Simulation summary

Ti$_6$Nb$_3$Mn$_{12}$AlSn$_2$ in P$\bar{3}$m1, #164 was studied in r2SCAN meta-GGA, where its cell volume per atom equals 16 Å3/atom.